formula & symmetry & theory & result \\
\hline
Pt9AuSn2 & P4/mmm, No. 123 & r²SCAN & 5d-projected electron count per Pt site in the occupied bands 9.0; centroid of the occupied Pt 5d PDOS (EF = 0) -3.20 eV; 5d-projected electron count per Au site in the occupied bands 9.7; centroid of the occupied Au 5d PDOS (EF = 0) -4.18 eV; 5s-projected electron count per Sn site in the occupied bands 1.4; centroid of the occupied Sn 5s PDOS (EF = 0) -8.26 eV \\
Ba2HgZnO2Se2 & P3m1, No. 156 & r²SCAN & 5p-projected electron count per Ba site in the occupied bands 5.9; band center ε_5p − E_VBM of occupied Ba states -11.25 eV; 5d-projected electron count per Hg site in the occupied bands 9.9; band center ε_5d − E_VBM of occupied Hg states -6.14 eV; 3d-projected electron count per Zn site in the occupied bands 10; band center ε_3d − E_VBM of occupied Zn states -5.93 eV \\
La3Ir3Ga & Cmcm, No. 63 & r²SCAN & 4s-projected electron count per Ga site in the occupied bands 1.2; centroid of the occupied Ga 4s PDOS (EF = 0) -7.06 eV; 4p-projected electron count per Ga site in the occupied bands 2.0; centroid of the occupied Ga 4p PDOS (EF = 0) -3.27 eV \\
Ag2BiGeS4 & Pmn21 & r2SCAN+rVV10 & 4s-projected electron count per Ge site in the occupied bands 1.2; centroid of the occupied Ge 4s PDOS (EF = 0) -11.51 eV; 4p-projected electron count per Ge site in the occupied bands 2.2; 3p-projected electron count per S site in the occupied bands 4.7; centroid of the occupied S 3p PDOS (EF = 0) -4.38 eV \\